Computed values

Formula, Symmetry, System, Functional, Remark, Result
cubic Pt (platinum), Fm-3m, "Co solute substituting for Pt at the 60° dislocation with Burgers vector 1/2⟨110⟩, b = 1/2⟨110⟩, line direction ⟨110⟩, slip plane (111), defect spacing of 8.3 Å along the line", PBEsol, -, distance from Co to its nearest atom (in the bulk) 2.72 Å; Löwdin charge of Co (in the bulk) 0.50 e; Hirshfeld moment of Co (in the bulk) 2.07 μB
amorphous indium gallium zinc oxide with an atomic ratio of In:Ga:Zn = 1:2:1, -, "In atom (neighbours O at 2.09, 2.10, 2.12, 2.17, 2.21 and 2.22 Å; nearest metal Zn at 3.10 Å), undefected host, quenched structure no. 5", HSE06 ΔSCF on r2SCAN geometries, not checked against measurements; a learned potential made the glass, core-level In 3d binding-energy shift (relative to its element's mean in the defect-free film) -0.41 eV
pristine (-111) facet of monoclinic-phase ZrO2, -, "ordered monolayer of the sulfonic acid C10H5F17O3S (R-SO3H → RSO3* + H*, R = 1H,1H,2H,2H-perfluorodecyl, H* on a surface anion), areal density 2.25 nm⁻², 1-molecule supercell", rev-vdW-DF2, this kind of calculation missed its lab check; such changes were mostly too negative, "change in work function on coating (the step in the vacuum level, with no band bending) -0.09 eV"
wurtzite gallium nitride, -, "Ge_Ga-Li_Ga associate, charge +1, spin 1, about C1 symmetry, nucleus: Ge with 4 N at 1.83 to 1.90 Å, part of the defect, 3.87 Å from the atom with the most spin", DD-PBE0 on HSE06 geometries, -, quadrupole coupling eQVzz/h of ⁷³Ge 21.5 MHz; net spin on the atom (in its Voronoi cell) 0.000 electrons
second intermediate in the aqueous cleavage of the Si-O bond of Si(OSiH3)(OH)F-OSiH3 (a cluster model of SiO2) by two HF, -, "3 further explicit waters, etchant at 1 mol/L, its parts already together, associative path; at this point: adduct", B3LYP-D4/C-PCM, -, Si-O distance (bond to the leaving group) 1.866 Å
"wurtzite AlN with Mg on 25% of the cation sites and Zr on 25% of the cation sites, with the dopants filling whole columns along c", -, "stress-free, Al24Mg12Zr12N48 cell, uniform polarization reversal through the layered hexagonal structure", LDA, the same calculation in r2SCAN+rVV10 missed its lab check; real films switch at far lower fields, intrinsic coercive field from the path's steepest slope (forward) 7.2 MV/cm; intrinsic coercive field from the path's steepest slope (backward) 7.3 MV/cm
antipolar orthorhombic (Pbca) ZrO2 with Be on 3.12% of the cation sites and compensating vacancies on 1.56% of the O sites, -, "clamped to the polar phase's (001) plane at +2% biaxial strain, in its own lowest orientation, one quasi-random Zr31BeO63 cell", HSE06 on r2SCAN+rVV10 geometries, not checked against measurements, theoretical band gap (counting any defect levels) 5.29 eV
Ru (ruthenium), P6_3/mmc, "ordered alloy formed by replacing 1 out of every 16 Ru atoms with V, electrically neutral P-6m2 cell of Ru15V, tensile test along [0001], fully relaxed apart from the imposed strain", r2SCAN, -, strain energy (at 10.5% tensile strain) 210.2 meV/atom; strain energy (at 11.1% tensile strain) 229.5 meV/atom; strain energy (at 12.5% tensile strain) 277.4 meV/atom; strain energy (at 15% tensile strain) 356.9 meV/atom
SrF2 (111) surface, -, "ligand transfer F* + AlCl(CH3)2 → CH3* + AlFCl(CH3), which hands CH3 to a top Sr atom (originally bonded to 7 F), 1.29 nm² surface cell", r2SCAN+rVV10, -, length of the new C-Sr bond in the product 2.85 Å
amorphous Ga-Zn oxide (Ga:Zn = 1:5), -, "O atom (bonded to 1 Ga and 3 Zn at 1.84 to 2.14 Å) (the higher in coupling of 2 such), defect-free, quenched sample 3", r2SCAN, such values missed their lab check; a learned potential made the glass, quadrupole coupling C_Q of ¹⁷O 3.20 MHz; field-gradient asymmetry η 0.36
diamond cubic Si, Fd-3m, "Pt on Si's site next to Te on Si's site, charge +1, spin 1/2, about Cs symmetry, nucleus: Pt with 3 Si at 2.32 to 2.33 Å and 1 Te at 2.59 Å, part of the defect and with the most spin", PBEsol on HSE06 geometries, "transition-metal guests' couplings missed their lab check; much of the isotropic part may be the PAW potential's error; the orbital term is left out, and may be large", isotropic ¹⁹⁵Pt hyperfine coupling a -62.9 MHz
hexagonal lanthanum oxide, P-3m1, "N_O-Va_La associate, charge -3, spin 1/2, on the O site with 6 La at a mean 2.73 Å, about C1 symmetry, nucleus: O with 3 La at 2.28 to 2.31 Å, 3.44 Å from the atom with the most spin, mean of 2 alike", DD-PBE0 on HSE06 geometries, "the sign means little, as η is near 1", quadrupole coupling eQVzz/h of ¹⁷O 0.98 MHz
amorphous SiO2 with 4.1 OH per nm², -, "band of the antisymmetric C-H stretch of CH3 bonded to N (mixed with the antisymmetric C-H stretch of CH3 bonded to C; the higher in wavenumber of 2 such; 2 modes per cell) at the reacting site before the step (O)2Hf(NEtMe)2* + H2O → (O)2Hf(NEtMe)(OH)* + HNEtMe (earlier: Hf(NEtMe)4 binds at O-H and loses NEtMe as HNEtMe, then the grafted group loses NEtMe as HNEtMe to another O-H), 1.5 nm² cell", r2SCAN+rVV10, "not checked against measurements; one small patch, and a learned potential made the glass", "infrared intensity (per cell, field normal to the surface) 10 km/mol"
"Fe-substituted 2H-MoSe2 (P63/mmc, 4.17% of Mo replaced, N_Fe = 6.7×10²⁰ cm⁻³)", -, "bulk layered host, neutral dopants in periodic supercell geometry, lattice held at undoped r2SCAN+rVV10 values, site sym. mm2, w/o SOC", r2SCAN on r2SCAN+rVV10 geometries, "not checked against measurements; another form is close in energy, and other methods may prefer it", shift on doping of the fourth-lowest level into which the conduction band edge splits (majority spin) 0.199 eV; spectral weight of the fourth-lowest level into which the conduction band edge splits (majority spin) 13 %
the reactant complex of the gas-phase silylation MoBr4 + SiH2Cl2 → Mo(SiHCl2)Br3 + HBr, -, triplet, ωB97X-D3(BJ), -, H-Br distance (bond that the reaction forms) 3.20 Å; H-Br Mayer bond order (bond that the reaction forms) 0.00
"InGaZnO4 (amorphous, low density, 5.24 g/cm³)", -, "Ga atom (neighbours O at 1.80, 1.80, 1.81 and 1.97 Å; nearest metal In at 3.00 Å; 2.84 Å from the defect) at an O vacancy (charge +2; the missing O was bonded to 1 In and 2 Ga; nearest metals Ga at 2.0 Å, In at 2.6 Å, Zn at 2.8 Å, Ga at 2.8 Å and Ga at 3.2 Å)", LAK ΔSCF on r2SCAN geometries, "not checked against measurements; a learned potential made the glass; includes a lasting rearrangement of the glass; without the cell's charged background, about 0.2 eV higher per unit of positive charge", core-level Ga 2p binding-energy shift (relative to its element's mean in the defect-free film) -0.38 eV
the aqueous cleavage of the Si-Si bond of Si(SiH3)3-SiH3 (a cluster model of silicon) by NH2O⁻, -, "3 further explicit waters, etchant at 1 mol/L, associative path", ωB97M-V/C-PCM//B3LYP-D4, this method missed its lab check, Gibbs energy of the product complex relative to the separated reactants (25 °C) -42.5 kJ/mol
N on O's site near the interface of amorphous Al2O3 on amorphous InGaZn4O7, -, "1.0 Å into the amorphous InGaZn4O7 from interface 1, at a site bonded to 1 Al + 2 Ga + 1 Zn", r2SCAN, one site in one model; a nearby site is lower; a lower state of another sort isn't counted; includes a wider rearrangement of the stack; not converged with the cell's size; an unsure charge correction; the same calculation in HSE06 missed its lab check, effective correlation energy U (charge +4) -0.91 eV
Ru2Al3, I4/mmm, neutral Al vacancy, PBEsol on r2SCAN geometries, not checked against measurements, formation energy (against bulk Al) 3.15 eV
bixbyite In2O3, Ia-3, "N on O's site next to a vacancy of In, charge +1, spin 1/2, on the In site with 6 O at a mean 2.19 Å, about C1 symmetry, nucleus: In with 5 O at 2.08 to 2.22 Å, 3.43 Å from the atom with the most spin", HSE06, this charge is never the stable one; the isotropic part lacks core polarization, isotropic ¹¹⁵In hyperfine coupling a 12.9 MHz; axial ¹¹⁵In hyperfine coupling b (A∥ = a + 2b) 1.20 MHz
(2×1)-reconstructed Ge(100) surface with each dimer atom capped by a single I, -, "etch step (*Ge)2(*GeI)GeI + HI(g) → (*Ge)2GeI2 + *GeHI (HI breaking the Ge-Ge dimer bond), 1.28 nm² surface cell", transition-state theory on HSE06-D3(BJ)//r2SCAN+rVV10, r2SCAN+rVV10 missed its lab check on barriers, "log10 of the rate of crossing the barrier in s⁻¹ (from the gas at 1 Torr, per free site, 25 °C) -30.8; log10 of the rate of crossing the barrier in s⁻¹ (from the gas at 1 Torr, per free site, 250 °C) -16.4; log10 of the rate of crossing the barrier in s⁻¹ (from the gas at 1 Torr, per free site, 600 °C) -8.5; log10 of the rate constant of crossing the barrier in s⁻¹ (from the adsorbed state, 25 °C) -25.8; log10 of the rate constant of crossing the barrier in s⁻¹ (from the adsorbed state, 250 °C) -9.5; log10 of the rate constant of crossing the barrier in s⁻¹ (from the adsorbed state, 600 °C) -0.9"
adsorbate-free Cu(110) surface, -, "ordered monolayer of the phosphonic acid C12H27O3P (R-PO(OH)2 → RPO3H* + ½ H2, R = dodecyl), areal density 3.19 nm⁻², 2-molecule supercell", optB88-vdW on rev-vdW-DF2 geometries, this kind of calculation missed its lab check; such changes were mostly too negative; noisy by about 0.05 eV; a thicker slab binds a little more weakly, change in work function on coating -1.12 eV
adsorbed Mo monomer at a type-B step (triangular microfacet) on Os(0001), -, -, transition-state theory on RPBE with r2SCAN+rVV10's prefactor, "the same calculation in r2SCAN+rVV10 missed its lab check on barriers; the prefactor is assumed, and may be tenfold off", rate per path of descending the step by exchange (25 °C) 1e-05 s⁻¹; rate per path of descending the step by exchange (100 °C) 0.033 s⁻¹; rate per path of descending the step by exchange (250 °C) 340 s⁻¹; rate per path of descending the step by exchange (400 °C) 56000 s⁻¹
"SrO-terminated (001) surface of tetragonal SrTiO3, bare before adsorbing 5.0 HCl per nm²", -, 1.21 nm² surface cell, r2SCAN+rVV10, "a rebuilt layer, which a real surface needn't reach", mean Bader charge before the modification (surface Sr bonded to 1 Cl of the added atoms) 1.61 e; mean Bader charge after the modification (surface Sr bonded to 1 Cl of the added atoms) 1.61 e; mean length of the intact back bonds to O before the modification (surface Sr bonded to 1 Cl of the added atoms) 2.674 Å; mean length of the intact back bonds to O after the modification (surface Sr bonded to 1 Cl of the added atoms) 2.686 Å